* rubidium protactinium fluoride RbPaF6 [Cmme, #67]: rVV10 minimum optical phonon frequency ω_min at the Γ point (imaginary modes negative) -90.24 1/cm
* Cs3Rb2CuSbP [R3m]: PET-OMat-S (machine-learned potential) minimum optical phonon frequency ω_min at the Γ point (imaginary modes negative) 38.09 1/cm
* HfCo7 intermetallic [P-6m2, #187]: hybrid DFT (HSE06) (remark: doubtful: it relaxed to a cell whose proportions differ from the given one's by over 8%) minimum optical phonon frequency ω_min at the Γ point (imaginary modes negative) -822.6 1/cm
* La2Pd2Ag [Cmmm]: MACE-MPA-0 (machine-learned potential) minimum optical phonon frequency ω_min at the Γ point (imaginary modes negative) 51.77 1/cm
* RbSbF4 [C2]: SevenNet-0 (machine-learned potential) minimum optical phonon frequency ω_min at the Γ point (imaginary modes negative) 44.97 1/cm
* C14H14N4O6 [P-1, #2]: r2SCAN+D3(BJ) minimum optical phonon frequency ω_min at the Γ point (imaginary modes negative) 46.73 1/cm
* RuPt intermetallic [P4/mmm, #123]: PET-OMAD-S (machine-learned potential) minimum optical phonon frequency ω_min at the Γ point (imaginary modes negative) 163.4 1/cm
* calcium aluminum germanide CaAlGe [P-6m2, #187], in the BaAlGe lattice: DFT (PBEsol) minimum optical phonon frequency ω_min at the Γ point (imaginary modes negative) -71.74 1/cm
* BaLaPt4 [F-43m]: DFT (r2SCAN) minimum optical phonon frequency ω_min at the Γ point (imaginary modes negative) 68.16 1/cm
* CaAgPb2 intermetallic [P4/nmm, #129]: DFT (LDA) minimum optical phonon frequency ω_min at the Γ point (imaginary modes negative) 22.85 1/cm
* Ba4Al6O12S [I-43m, #217]: DFT (PBEsol) minimum optical phonon frequency ω_min at the Γ point (imaginary modes negative) 79.69 1/cm
* Sc6Al2O [Fm-3m]: DFT (r2SCAN) minimum optical phonon frequency ω_min at the Γ point (imaginary modes negative) 102.0 1/cm
* TiFe2In intermetallic [P4/mmm, #123]: DFT (PBEsol) minimum optical phonon frequency ω_min at the Γ point (imaginary modes negative) 150.9 1/cm
* URuIn5 intermetallic [P4/mmm, #123]: DFT (PBEsol) (remark: not the ground state) minimum optical phonon frequency ω_min at the Γ point (imaginary modes negative) 77.46 1/cm
* MnAg8Cu2 [C2/m]: PET-OMat-S (machine-learned potential) minimum optical phonon frequency ω_min at the Γ point (imaginary modes negative) 68.08 1/cm
* Ca2ZnS3 [P-3m1]: DFT (r2SCAN) minimum optical phonon frequency ω_min at the Γ point (imaginary modes negative) 43.88 1/cm